DFT results

[r2SCAN] CdTe [F-43m, #216], in compression along [111], other stresses relaxed: distance between the Cd-Te neighbours that the load stretches most (at 22% compressive strain) = 2.856 Å, distance between the Cd-Te neighbours that the load stretches most (at 24% compressive strain) = 2.867 Å